Calculated properties

- Sn3SbSe6 (P21/m, monoclinic): r²SCAN+rVV10 volumetric mass density 5.83 g/cc, energy relative to competing phases 41 meV atom⁻¹, cohesive energy per atom 3.31 eV/atom, density of states at the Fermi energy 0.26 per eV per atom
- pyrite-type SnN2(1 0 0) surface: r2SCAN surface energy σ 1.65 J/m²
- LiMgVO4 (Cmcm), (111) surface: r2SCAN surface energy σ 0.89 J/m²
- Ba2FeNbO6 (Fm-3m): r²SCANh calculated band gap Eg 2.96 eV
- Ca3AsP (P21/c): HSE06 calculated Eg^dir 1.47 eV
- β-gallium(III) oxide (C2/m, monoclinic), titanium replacing gallium (TiGa): the study of a defect in HSE06 (with r²SCAN's lattice and size correction) HSE06 donor charge transition level below the conduction band minimum 0.75 eV, ionisation energy of the defect's deepest level with respect to the nearer band edge (HSE06) 0.75 eV
- cadmium metavanadate (CdV2O6) (Pnma, orthorhombic): r²SCAN, harmonic lowest optical phonon frequency ω_opt(Γ) in r2SCAN (< 0 if imaginary) 55 cm⁻¹, max. phonon frequency at q = 0 (r2SCAN, without NAC) 1026 cm⁻¹, r2SCAN frequency of the softest cell-doubling mode (imaginary shown as negative) 34 cm⁻¹, phonon ω_min (r2SCAN, negative if imaginary, else 0) 0 cm⁻¹, max. phonon freq. (r2SCAN) 1026 cm⁻¹, centre of gravity of the r²SCAN vibrational density of states 386 cm⁻¹
- Ag3Sn3Ge2P6 (I-43m): HSE06 calculated Eg^dir 1.41 eV
- AgCd2AlS4 (I-42m, tetragonal), face: (1 1 2): r²SCAN+rVV10, with faces that a learned potential relaxed and DFT didn't 5 nm particle formation energy from slabs optimized with a machine learning potential rather than DFT -0.731 eV/atom
- Ca2Ni3O8 (C2/m, monoclinic): r²SCAN+U+rVV10 net magnetization 0.00 μB per atom
- Cr (Pm-3n), (221) surface, no spin: r2SCAN surface energy σ 3.88 J/m² [experiment: Cr (Im-3m): mean surface energy = 2.3 J/m² (solid-vapor, at the melting point)]
- AgMg2F5 (Cmcm, orthorhombic): r2SCAN incompressibility 77 GPa
- scheelite-type sodium gadolinium tungstate (I-4, tetragonal): r²SCAN+U+rVV10 shear modulus μ 35 GPa, elastic modulus 92 GPa
- LiNi3O4(0 0 1) surface (C2/m, monoclinic): r²SCAN+U+rVV10 surface energy σ 1.15 J/m²
- hafnium indium carbide MAX phase, neutral vacant carbon site (VC): r2SCAN ΔM_tot per vacancy 0.00 μB
- Sc3Ir5Si2 (P4/mbm, tetragonal): r2SCAN formation energy per atom -1.05 eV/atom
- ReCd11As24 (P2, monoclinic): r²SCAN+rVV10 formation energy per atom -0.03 eV/atom
- MgCd2Se3 (Cmc21, orthorhombic): DD-r²SCANH with spin-orbit coupling smallest vertical gap relative to the band gap Eg, both from DD-r2SCANH 0.00 eV
- TaV2(10-10) surface (P63/mmc, hexagonal), slab: large: BEEF-vdW, on RPBE's structures BEEF-vdW adsorption energy of CO -2.78 eV
- Rh2VSn(1 1 1) surface (I4/mmm, tetragonal): r2SCAN surface energy σ 1.87 J/m²
- Mg4CoIn7Sn4As16 (I-4, tetragonal): r²SCAN+rVV10 shear modulus μ 22 GPa, elastic modulus 58 GPa
- Bi3TeS6 (P21/m): LDA net magnetization 0.00 μB per atom
- Sc2Mg2Ag (I4/mmm): r2SCAN shear modulus μ 31 GPa, elastic modulus 80 GPa
- scheelite-type sodium cerium molybdate (I-4, tetragonal): r2SCAN shear modulus μ 33 GPa, elastic modulus 87 GPa